First-principles data

With DFT-HSE06, we obtain for Zr at the vanadium position (Zr_{V}) in rhombohedral V₂TaC₂ in No. 166 (substitution level 1/14) a substitution energy E_sub of -0.06 eV.

With WC, we obtain for the (001) facet of orthorhombic In₃Te in No. 62 (9.7-Å-thick slab) (remark: doubtful) a density of states within about 0.2 eV of the Fermi energy of 0.396 states/eV per atom.

With r2SCAN+rVV10, we obtain for As at the Se position (As_{Se}) (next to 3 Nb) in hexagonal Mo₃NbS₄Se₄ in No. 187 (substitution level 1/16) a density of states within about 0.4 eV of the Fermi energy of 0.221 states/eV per atom.

With DD-RSH-CAM, we obtain for cubic ordered Sr₀.₂₅Ca₀.₇₅O in No. 221 a computed largest eigenvalue gap in the neighborhood of the Fermi level of 6.853 eV and a computed energy gap between occupied and unoccupied states of 6.853 eV.

Calculations on the (110) facet of tetragonal W₄VTa in No. 123 (8.9-Å-thick slab) with r2SCAN+SOC yield a density of states within about 0.2 eV of the Fermi energy of 0.674 states/eV per atom.

With r2SCAN+D3(BJ), we obtain for P at the Sb position (P_{Sb}) in a sheet of SbBO₃ (substitution level 1/6) (remark: doubtful) a VBM depth below vacuum of 6.13 eV.

Calculations on a neutral vacant Sc site (Vac_{Sc}) (site 2 of 2) in tetragonal Sc₈GeAs₅ in No. 82 (28-atom simulation cell, with respect to the elemental phases) with PET-OMat-S (machine-learned potential) yield a defect formation energy of 1.41 eV.

Calculations on Mn substituting for Al in B2 RuAl in Pm-3m (1 in 16) with DFT-r2SCAN yield a density of states within about 0.4 eV of the Fermi energy of 0.724 states/eV per atom, a degree of spin polarisation around EF of 6.76 % and a highest spin magnetic moment among all atomic sites of 3.053 Bohr magnetons.

With DFT-HSE06, we obtain for orthorhombic CuAgLi₄ in No. 38 a computed Eg of 0.00 eV.

With DFT (LDA), we obtain for orthorhombic AgIn in No. 51 a volume per atom of 18.9 Å³ per atom.

Calculations on a neutral Sn vacancy (12-fold site) in Y2Sn3Sb in I41/amd (24-atom cell, from the pure elements) with DFT (LDA) (remark: doubtful: it includes the strain energy of another functional's geometry) yield a defect formation energy of 2.04 eV.

With DFT-PBEsol, we obtain for the (110) facet of tetragonal MnMoSc₂ in No. 99 (8.5-Å-thick slab) a work function φ of 3.60 eV.